Calculated properties

Calculations on the reaction N-H* + NiCp2 → N-Ni(C5H5)* + CpH (NiCp2 = bis(cyclopentadienyl)nickel) on a-Si3N4 surface bearing 4.3 NH2 groups and 4.3 NH groups per nm² (supercell area of 1.16 nm²) with r2SCAN+rVV10 (remark: its edge-sharing tetrahedra may be unusually reactive; one patch of a glass that a learned potential made; the slab has a lower form) yield a length of the new Ni-N bond in the product of 1.81 Å.